Computed values

LaSm3N4 (Pm-3m) by r²SCAN => largest on-site spin moment 4.950 μB